DFT results

- Ba3HfSn2O9 (P-3m1), Ge_Sn, 1/6 substitution: r2SCAN calculated widest gap near the Fermi level 3.179 eV, calculated gap between filled and empty levels 3.179 eV
- orthorhombic AgCNS (Pnnm), Ti substituting for Ag, 1 in 8: HSE06 calculated gap between filled and empty levels 1.546 eV, net spin moment of the cell 1 μB, largest spin moment on one atom 1.115 μB
- TlCuSe (P4/nmm), sheet, 2-layer stack: rev-vdW-DF2 electron affinity 3.02 eV
- K2InCl3 (Immm): N12-SX volume 32.2 Å³ per atom
- Ga2NP (P-4m2), C_N, 1/8 substitution: PBEsol calculated widest gap near the Fermi level 0.368 eV, calculated gap between filled and empty levels 0.000 eV
- Ti3Ni2Si4 (C2/m), Fe_Ni, 1/8 substitution: HSE06 substitution energy 1.74 eV
- Lu2Rh5B4 (Fmmm): LDA (remark: doubtful: it includes the strain energy of another functional's geometry) energy of formation -0.70 eV per atom
- Ba3Zn4Ge2 (C2/m), (110) surface, 12.4 Å film: r2SCAN density of states within about 0.2 eV of the Fermi level 0.588 states/eV per atom
- Zr3Ti3Ge2P (P-62m), Mo_Ti, 1/9 substitution: r2SCAN density of states within about 0.4 eV of the Fermi level 0.535 states/eV per atom
- LaMn2Al2C (P4/mmm), neutral La vacancy, 24-atom cell: r2SCAN mean outward shift of the defect site's first shell of neighbours -0.063 Å, largest shift of a host atom 0.377 Å
- SrPdAu4 (P-6m2), neutral Au vacancy (6-fold site), 36-atom cell: r2SCAN+rVV10 (remark: doubtful) density of states within about 0.4 eV of the Fermi level 0.237 states/eV per atom
- SnCl2 (C2/m), V_Sn^0 (6-fold site), simulation box of 27 atoms: HSE06 calculated gap between filled and empty levels 2.018 eV
- Pb5S2SeTe2 (C2), As_S (site 1 of 2), 1/6 substitution: r2SCAN lattice constant a 7.645 Å, lattice constant b 22.16 Å, lattice constant c 4.373 Å, mean distance from the doped site to its 6 nearest neighbours 2.990 Å, change in volume per atom -0.248 %
- RhCu2Al4 (Cmmm), Fe_Cu, 1/8 substitution: HSE12s density of states within about 0.4 eV of the Fermi level 0.208 states/eV per atom, spin polarisation near the Fermi level 0.74 %
- InTe, V_In^0 in a sheet, 36-atom supercell, In-rich conditions: HSE06 (remark: doubtful: it includes the strain energy of another functional's geometry) defect formation energy 2.16 eV
- orthorhombic CuGeO3, sheet, 2-layer stack: SCAN+rVV10 (remark: not the ground state) electron affinity 5.70 eV
- Ta2Co2AlSb (I-42d): r2SCAN+rVV10 (remark: doubtful: it includes the strain energy of another functional's geometry) energy of formation -0.35 eV per atom
- SiO2 (Ibam), Cd_Si (site 2 of 2), with 8.33% cadmium: PBEsol net spin moment of the cell 2 μB, largest spin moment on one atom 0.332 μB
- Ga4NP2As (Cm): r2SCAN lattice constant a 12.30 Å, lattice constant b 3.734 Å, lattice constant c 6.463 Å, density 4.888 g/cm³, mean distance to the nearest neighbour 2.174 Å, β of the conventional cell 100.5 °
- CrF5 (Pbcm), Mn substituting for Cr, 1 in 4: r2SCAN+rVV10 lattice constant a 7.460 Å, lattice constant b 7.464 Å, lattice constant c 5.477 Å, mean distance from the doped site to its 4 nearest neighbours 1.709 Å, change in volume per atom -1.122 %
- Y5NiAu4 (P4/mmm), (101) surface, 3.4 Å film: HISS calculated band gap 0.00 eV
- NiCu3Al2 (P3m1): r2SCAN+rVV10 density of states within about 0.4 eV of the Fermi level 0.495 states/eV per atom
- Zn4SeSTe2 (I-4): PBEsol density 5.401 g/cm³, mean distance to the nearest neighbour 2.427 Å, lattice constant a 5.785 Å, lattice constant c 11.53 Å, mean distance from Se to its 4 nearest neighbours 2.453 Å, mean distance from S to its 4 nearest neighbours 2.346 Å
- Pt2Pd9Ag (P4/mmm), neutral Pt vacancy, 24-atom cell: r2SCAN density of states within about 0.4 eV of the Fermi level 1.426 states/eV per atom
- TiSiNbGe3 (C2): r2SCAN lattice constant a 4.964 Å, lattice constant b 8.602 Å, lattice constant c 5.032 Å
- Ge5Si5C2 (P3m1), V_Si^0 (next to 3 C and 1 Ge), 36-atom supercell, referenced to the pure elements: WC (remark: doubtful: it includes the strain energy of another functional's geometry) defect formation energy 0.74 eV
- SbP5 (P21/m), (001) slab, thickness t = 10.8 Å: r2SCAN mean distance to the nearest neighbour 2.261 Å, distance between the film's outermost nuclei 10.72 Å, shortest distance between two atoms 2.187 Å
- Np4SO3 (Pm-3m): r2SCAN (remark: doubtful) density of states within about 0.4 eV of the Fermi level 1.245 states/eV per atom, spin polarisation near the Fermi level 55.78 %
- NiPt7Sn8 (P-3m1): r2SCAN energy of mixing from PtSn and NiSn in the P63/mmc structure 0.686 meV/atom
- CdGaSbTe (R3m): TASK mean electron mass 0.05 electron masses
- PdNi5 (P-62m), (10-10) slab, thickness t = 3.8 Å: PBEsol net moment 0.67 μB per atom
- SrRhGa6 (P4/mmm), neutral Ga vacancy (5-fold site), 32-atom cell: r2SCAN mean outward shift of the defect site's first shell of neighbours -0.062 Å, largest shift of a host atom 0.083 Å